{"compound": "MgCdO2", "space_group": "Pmmn", "method": "DFT (PBEsol)", "static dielectric constant": 20.4}
{"compound": "tetragonal AlTaO4 (aluminium tantalate)", "space_group": "I4_1/a", "method": "DFT (PBEsol)", "static dielectric constant": 22.3}
{"compound": "trigonal Na2SnF6 (sodium hexafluorostannate)", "space_group": "P-31m", "method": "DFT (PBEsol)", "static dielectric constant": 5.2}
{"compound": "tetragonal AgBS2", "space_group": "I-42d", "method": "DFT (PBEsol)", "static dielectric constant": 10.0}
{"compound": "tetragonal Ca4Bi2O", "space_group": "I4/mmm", "method": "r2SCAN meta-GGA", "static dielectric constant": 33.2}
{"compound": "rhombohedral Mg2AlIn3Se8", "space_group": "R-3m", "method": "DFT (PBEsol)", "remark": "doubtful", "static dielectric constant": 13.7}
{"compound": "NaAg3TiS4", "space_group": "P-43m", "method": "r2SCAN meta-GGA", "static dielectric constant": 7.5}
{"compound": "wurtzite beryllia", "space_group": "P6_3mc", "system": "strained +2.25% in shear between [1-100] and [11-20]", "method": "r2SCAN meta-GGA", "static dielectric constant": 7.0, "experimental value": "unstrained BeO (P63mc): static permittivity 6.6 (microwave)"}
{"compound": "rhombohedral SrSb2HfO6", "space_group": "R3", "method": "DFT (PBEsol)", "static dielectric constant": 9.8}
{"compound": "4H-zinc sulphide", "system": "strained +6.75% in shear between [1-100] and [11-20]", "method": "r2SCAN meta-GGA", "static dielectric constant": 8.5, "experimental value": "unstrained ZnS (sphalerite, F-43m): static permittivity 8.3 (mineral)"}
{"compound": "monoclinic Y2SnSe4", "space_group": "C2/m", "method": "DFT (PBEsol)", "remark": "doubtful", "static dielectric constant": 31.4}
{"compound": "monoclinic Sc2GaAlN4", "space_group": "C2/m", "method": "DFT (PBEsol)", "static dielectric constant": 37.0}
{"compound": "tetragonal Cu4TiTe4", "space_group": "I-42m", "system": "at a pressure of 2 GPa", "method": "r2SCAN meta-GGA", "static dielectric constant": 12.9}
{"compound": "InScGe2O7", "space_group": "C2", "system": "on the lattice of YScGe2O7", "method": "r2SCAN meta-GGA", "static dielectric constant": 12.0}
{"compound": "cubic K6OTe2", "space_group": "Fm-3m", "method": "DFT (PBEsol)", "static dielectric constant": 10.0}
{"compound": "cubic Be4S3O", "space_group": "P-43m", "method": "r2SCAN+D4", "static dielectric constant": 8.4}